First-principles data

Within PBEsol, cubic AlFe4Zr [F-43m, No. 216] (superlattice with 1/1 periodicity) is found to have an enthalpy of formation of -0.34 eV atom⁻¹. Within PBE, trigonal CNNbTa [P3m1, No. 156] (superlattice with 4/4 periodicity) is found to have an enthalpy of formation of -0.70 eV atom⁻¹.